| Compound | Symmetry | System | Method | Remark | Result |
|---|---|---|---|---|---|
| CaHgBr$_2$(11-20) | R-3m | 14.5 Å film | HSE12s+SOC | doubtful: it includes the strain energy of another functional's geometry | surface energy 0.2 J/m2 |
| ScCu$_4$In | F-43m | zinc dopant on a copper site (ZnCu), 1 in 16 | r2SCAN+rVV10 | - | substitution energy 0.2 eV |
| CaAg$_2$Sn$_2$ | Fmmm | - | HISS | - | density of states within about 0.4 eV of the Fermi level 0.304 states/eV per atom |
| Zn$_3$As$_2$O$_8$ | P-1 | - | DFT-HSE06 | - | mean electron mass 0.34 m_e |